Task: estimate the r2SCAN+U result for monoclinic MnNiAg2O4 (P2/m, monoclinic).
Answer: average spin moment per Ni atom including induced moments 2 μB and average spin moment per Mn atom including induced moments 3 μB

Task: estimate the r2SCAN+U result for cubic Rb2GeVF6 (Fm-3m, cubic).
Answer: average spin moment per V atom including induced moments 3 μB

Task: estimate the r2SCAN+U result for natrochalcite-type Mo2Co2NaO10H3.
Answer: average spin moment per Co atom including induced moments 3 μB

Q: What does r²SCAN give for FeZnAl2 (P4/mmm)?
A: The average spin moment per Fe atom including induced moments is 0.94 μB.

Task: estimate the r²SCAN result for tetragonal Ga2CoSe4 (I-4, tetragonal).
Answer: average spin moment per Co atom including induced moments 3 μB

Q: What does r²SCAN give for trigonal Fe2ZnAc3O9 (P-3m1, trigonal)?
A: The average spin moment per Fe atom including induced moments is 4.48 μB.

Q: What does r²SCAN give for PtCrGeO6 (P42nm)?
A: The average spin moment per Cr atom including induced moments is 2 μB.

Q: What does r2SCAN+U+rVV10 give for triclinic MoCl5 (P-1, triclinic)?
A: The average spin moment per Mo atom including induced moments is 1 μB.

Q: What does r²SCAN give for tetragonal MnCoMg30O32 (P4/mmm, tetragonal)?
A: The average spin moment per Co atom including induced moments is 2.94 μB and the average spin moment per Mn atom including induced moments is 4.93 μB.

Q: What does r²SCAN give for tetragonal RhCr2V3 (P4/mmm, tetragonal)?
A: The average spin moment per Cr atom including induced moments is 1.59 μB.

Task: estimate the r2SCAN+U result for hexagonal Rh3EuB2 (P6/mmm, hexagonal).
Answer: average spin moment per Eu atom including induced moments 7.05 μB

Task: estimate the r²SCAN result for KRuO4 (I41/a).
Answer: average spin moment per Ru atom including induced moments 0.93 μB

Task: estimate the r²SCAN result for triclinic PdRbH2F8 (P-1, triclinic).
Answer: average spin moment per Pd atom including induced moments 1 μB

Q: What does r²SCAN give for tetragonal NiZnMg14O16 (P4/mmm, tetragonal)?
A: The average spin moment per Ni atom including induced moments is 1.93 μB.

Q: What does r2SCAN+U give for tetragonal CuBa2TeO6 (I4/mmm, tetragonal)?
A: The average spin moment per Cu atom including induced moments is 1 μB.

Task: estimate the r2SCAN+U result for NiIrF6 (R-3).
Answer: average spin moment per Ni atom including induced moments 2 μB and average spin moment per Ir atom including induced moments 1 μB

Task: estimate the r2SCAN+U result for monoclinic FeCaF5 (C2/c, monoclinic).
Answer: average spin moment per Fe atom including induced moments 5 μB

Task: estimate the r²SCAN result for cubic Rh3MnS4 (P-43m, cubic) (remark: With all its spins parallel, the crystal lies 6.3 meV per spin above this order in r2SCAN, which is far less than in the model. So its spins don't follow the model, and none of these values can be relied on).
Answer: average spin moment per Mn atom including induced moments 1.49 μB

Q: What does r²SCAN give for Sr3Cu2O6 (I4/mmm)?
A: The average spin moment per Cu atom including induced moments is 1.4 μB.

Task: estimate the r²SCAN result for Ba2CrTaS6 (R-3m).
Answer: average spin moment per Cr atom including induced moments 2.93 μB

Q: What does r²SCAN give for trigonal IrTiScO6 (P-31c, trigonal)?
A: The average spin moment per Ir atom including induced moments is 2 μB.

Q: What does r2SCAN+U+rVV10 give for triclinic NiHg2Cs2Br8 (P-1, triclinic)?
A: The average spin moment per Ni atom including induced moments is 2 μB.

Task: estimate the r2SCAN+U result for orthorhombic MnZnSiO4 (Cmcm, orthorhombic).
Answer: average spin moment per Mn atom including induced moments 5 μB

Q: What does r²SCAN give for CrN (P63/mmc)?
A: The average spin moment per Cr atom including induced moments is 2.46 μB.

Q: What does r2SCAN+U give for tetragonal Ni2AgKF6 (P4/mmm, tetragonal)?
A: The average spin moment per Ni atom including induced moments is 2 μB.

Q: What does r2SCAN+rVV10 give for monoclinic OsAg2Cl4F2 (C2/m, monoclinic)?
A: The average spin moment per Os atom including induced moments is 2 μB.

Task: estimate the r2SCAN+U result for tetragonal CrKF3 (P4/mmm, tetragonal).
Answer: average spin moment per Cr atom including induced moments 4 μB

Q: What does r²SCAN give for tetragonal Al5Ni4Co (P4/mmm, tetragonal)?
A: The average spin moment per Co atom including induced moments is 0.64 μB.

Q: What does r2SCAN+rVV10 give for cubic TcCs2Br6 (Fm-3m, cubic)?
A: The average spin moment per Tc atom including induced moments is 3 μB.

Q: What does r²SCAN give for monoclinic Cu2RhNi (C2/m, monoclinic)?
A: The average spin moment per Ni atom including induced moments is 0.39 μB and the average spin moment per Rh atom including induced moments is 0.46 μB.

Q: What does r2SCAN+U give for rhombohedral Fe3LiCs2F12 (R-3m, rhombohedral)?
A: The average spin moment per Fe atom including induced moments is 5 μB.

Task: estimate the r²SCAN result for WCrNiIr (Pmmm).
Answer: average spin moment per Cr atom including induced moments 1.01 μB